Simulation summary

Calculations on the (100) surface of RhPt2B (Pmmn) (6.9 Å film) with HSE (remark: doubtful: it includes the strain energy of another functional's geometry) yield a surface energy σ of 2.17 J/m2. With r²SCAN, we obtain for the FePt3 (0001) surface (P63/mmc, #194) (8.9 Å film) a surface energy σ of 1.75 J/m2. With GGA-PBEsol, we obtain for the Sr2TcO4 (001) surface (I4/mmm, #139) (19.2 Å film) a surface energy σ of 0.79 J/m2. With GGA-PBEsol, we obtain for the (001) surface of Ag2PO4 (Fddd) (11.8 Å film) a surface energy σ of 0.74 J/m2. Calculations on the IrPdSi2 (010) surface (P21/m, #11) (3.5 Å film) with PET-OMat-S (machine-learned potential) yield a surface energy σ of 1.50 J/m2. Calculations on the Ti2Fe (110) surface (I4/mmm, #139) (6.3 Å film) with EAM (force field) yield a surface energy σ of 1.62 J/m2. With HSE12, we obtain for the MgSnF6 (11-20) surface (R-3, #148) (10.6 Å film) (remark: doubtful: it includes the strain energy of another functional's geometry) a surface energy σ of 0.74 J/m2. With PET-OMat-S (machine-learned potential), we obtain for the CdZnSSe (100) surface (Pmn21, #31) (8.1 Å film) a surface energy σ of 0.27 J/m2. Calculations on the Eu2PBr (11-20) surface (R-3m, #166) (6.3 Å film) with PET-OMat-S (machine-learned potential) yield a surface energy σ of 0.67 J/m2. With WC, we obtain for the NbSi (001) surface (P213, #198) (10.0 Å film) (remark: doubtful: it includes the strain energy of another functional's geometry) a surface energy σ of 2.11 J/m2. Calculations on the Ag2H2F5 (010) surface (Immm, #71) (7.2 Å film) with HSE (remark: doubtful: it includes the strain energy of another functional's geometry) yield a surface energy σ of 0.11 J/m2. Calculations on the (001) surface of Ag8Al (I4/mmm) (6.1 Å film) with r2SCAN+SOC (remark: doubtful: it includes the strain energy of another functional's geometry) yield a surface energy σ of 1.04 J/m2. Calculations on the YIrSn (001) surface (Pnma, #62) (15.9 Å film) with HSE12s (remark: doubtful: it includes the strain energy of another functional's geometry) yield a surface energy σ of 1.51 J/m2. With SevenNet-0 (machine-learned potential), we obtain for the Co2NiCu (11-20) surface (P3m1, #156) (4.9 Å film) a surface energy σ of 2.10 J/m2. Calculations on the Pd2Au2Cu (110) surface (C2/m, #12) (7.1 Å film) with r²SCAN yield a surface energy σ of 1.53 J/m2. With HSE12s, we obtain for the BaCu2P4 (010) surface (Fddd, #70) (12.6 Å film) (remark: doubtful: it includes the strain energy of another functional's geometry) a surface energy σ of 0.72 J/m2. Calculations on the PtPdTe2Se2 (010) surface (P21/c, #14) (9.8 Å film) with GGA-PBEsol yield a surface energy σ of 0.46 J/m2. With SevenNet-l3i5 (machine-learned potential), we obtain for the HfRhSi (010) surface (Pnma, #62) (7.8 Å film) a surface energy σ of 1.96 J/m2. Calculations on the SrTeO4 (001) surface (C2/c, #15) (6.2 Å film) with r²SCAN (remark: doubtful: it includes the strain energy of another functional's geometry) yield a surface energy σ of 0.92 J/m2. With GGA-PBEsol, we obtain for the (100) surface of TiGeO4 (I-4m2) (5.6 Å film) a surface energy σ of 0.77 J/m2. Calculations on the Hf2Mo3Ge4 (010) surface (P21/c, #14) (10.2 Å film) with HSE (remark: doubtful: it includes the strain energy of another functional's geometry) yield a surface energy σ of 1.87 J/m2. Calculations on the (10-10) surface of LuAgTe2 (P-3m1) (11.1 Å film) with DFT-LDA (remark: doubtful: it includes the strain energy of another functional's geometry) yield a surface energy σ of 0.61 J/m2. With PBEsol+D3(BJ)-ATM, we obtain for the VAu (010) surface (P21/m, #11) (8.2 Å film) a surface energy σ of 2.36 J/m2. Calculations on the Zr3Ga3Al (001) surface (C2/m, #12) (12.6 Å film) with GGA-PBEsol yield a surface energy σ of 2.01 J/m2.